Simulation summary

Within scalar-relativistic r2SCAN, an isolated neutral Ti–Br atom pair (lowest state found, impact parameter b = 0, vs. E_cm) (remark: not checked against measurements; r2SCAN's free Ti atom has a configuration that isn't the lowest in CCSD(T)) is found to have a minimum interatomic separation R_min in a collision at 1 eV of 1.766 Å, a minimum interatomic separation R_min in a collision at 3 eV of 1.696 Å, a minimum interatomic separation R_min in a collision at 10 eV of 1.539 Å, a minimum interatomic separation R_min in a collision at 30 eV of 1.324 Å and a minimum interatomic separation R_min in a collision at 100 eV of 1.042 Å. Within scalar-relativistic PBE0, an isolated pair of neutral H and Se atoms (lowest electronic state found, head-on collision, by centre-of-mass energy) (remark: not checked against measurements) is found to have a minimum interatomic separation R_min in a collision at 1 eV of 1.039 Å, a minimum interatomic separation R_min in a collision at 3 eV of 0.980 Å, a minimum interatomic separation R_min in a collision at 10 eV of 0.854 Å, a minimum interatomic separation R_min in a collision at 30 eV of 0.682 Å, a minimum interatomic separation R_min in a collision at 100 eV of 0.4623 Å and a minimum interatomic separation R_min in a collision at 300 eV of 0.2949 Å. an isolated neutral Ba–Au atom pair (lowest state found, impact parameter b = 0, vs. E_cm) was studied in scalar-relativistic CCSD(T) (remark: not checked against measurements), where its minimum interatomic separation R_min in a collision at 1000 eV equals 0.782 Å and its minimum interatomic separation R_min in a collision at 3000 eV equals 0.575 Å. an isolated neutral Ge–Rh atom pair (lowest state found, impact parameter b = 0, vs. E_cm) was studied in scalar-relativistic Hartree-Fock (remark: not checked against measurements), where its minimum interatomic separation R_min in a collision at 1 eV equals 1.973 Å, its minimum interatomic separation R_min in a collision at 3 eV equals 1.810 Å, its minimum interatomic separation R_min in a collision at 10 eV equals 1.584 Å, its minimum interatomic separation R_min in a collision at 30 eV equals 1.359 Å, its minimum interatomic separation R_min in a collision at 100 eV equals 1.106 Å and its minimum interatomic separation R_min in a collision at 300 eV equals 0.862 Å. Within scalar-relativistic r2SCAN, an isolated neutral Mo–Au atom pair (lowest state found, impact parameter b = 0, vs. E_cm) (remark: not checked against measurements) is found to have a minimum interatomic separation R_min in a collision at 1 eV of 1.974 Å, a minimum interatomic separation R_min in a collision at 3 eV of 1.881 Å, a minimum interatomic separation R_min in a collision at 10 eV of 1.700 Å, a minimum interatomic separation R_min in a collision at 30 eV of 1.477 Å, a minimum interatomic separation R_min in a collision at 100 eV of 1.205 Å and a minimum interatomic separation R_min in a collision at 300 eV of 0.969 Å. an isolated neutral O–Cu atom pair (lowest state found, impact parameter b = 0, vs. E_cm) was studied in scalar-relativistic CCSD(T) (remark: not checked against measurements), where its minimum interatomic separation R_min in a collision at 1000 eV equals 0.3862 Å and its minimum interatomic separation R_min in a collision at 3000 eV equals 0.2425 Å. Within scalar-relativistic MP2, an isolated pair of neutral C and V atoms (lowest electronic state found, head-on collision, by centre-of-mass energy) (remark: not checked against measurements) is found to have a minimum interatomic separation R_min in a collision at 1000 eV of 0.3283 Å and a minimum interatomic separation R_min in a collision at 3000 eV of 0.201 Å. Within scalar-relativistic MP2, an isolated pair of neutral Cu and Pd atoms (lowest electronic state found, head-on collision, by centre-of-mass energy) (remark: not checked against measurements; less sure, as one determinant describes the pair poorly) is found to have a minimum interatomic separation R_min in a collision at 1 eV of 1.873 Å, a minimum interatomic separation R_min in a collision at 3 eV of 1.792 Å and a minimum interatomic separation R_min in a collision at 30 eV of 1.320 Å. Within scalar-relativistic Hartree-Fock, an isolated pair of neutral Na and Si atoms (lowest electronic state found, head-on collision, by centre-of-mass energy) (remark: not checked against measurements) is found to have a minimum interatomic separation R_min in a collision at 1 eV of 1.994 Å, a minimum interatomic separation R_min in a collision at 3 eV of 1.789 Å, a minimum interatomic separation R_min in a collision at 10 eV of 1.423 Å, a minimum interatomic separation R_min in a collision at 30 eV of 1.069 Å, a minimum interatomic separation R_min in a collision at 100 eV of 0.792 Å and a minimum interatomic separation R_min in a collision at 300 eV of 0.583 Å. Within scalar-relativistic MP2, an isolated neutral Mn–Tc atom pair (lowest state found, impact parameter b = 0, vs. E_cm) (remark: not checked against measurements; less sure, as one determinant describes the pair poorly) is found to have a minimum interatomic separation R_min in a collision at 3 eV of 1.744 Å. Within scalar-relativistic CCSD(T), an isolated neutral La–Hf atom pair (lowest state found, impact parameter b = 0, vs. E_cm) (remark: not checked against measurements; lacks spin-orbit coupling, which matters here) is found to have a minimum interatomic separation R_min in a collision at 1 eV of 2.044 Å, a minimum interatomic separation R_min in a collision at 3 eV of 1.955 Å, a minimum interatomic separation R_min in a collision at 10 eV of 1.774 Å, a minimum interatomic separation R_min in a collision at 30 eV of 1.545 Å, a minimum interatomic separation R_min in a collision at 100 eV of 1.259 Å and a minimum interatomic separation R_min in a collision at 300 eV of 1.003 Å. Within scalar-relativistic CCSD(T), an isolated neutral P–Xe atom pair (lowest state found, impact parameter b = 0, vs. E_cm) (remark: not checked against measurements) is found to have a minimum interatomic separation R_min in a collision at 1000 eV of 0.578 Å.